{"compound": "cubic Cu3VS4(110)/cubic Si(110) junction, fit 2", "method": "r2SCAN+rVV10", "work of separation [J/m²]": 1.21, "shortest distance across [Å]": 2.20, "interface dipole [eV]": -1.06}
{"compound": "X1-La2SiO5(010)/orthorhombic GeS(100) junction", "method": "r2SCAN+rVV10", "work of separation [J/m²]": 0.591, "shortest distance across [Å]": 1.93, "interface dipole [eV]": -0.661}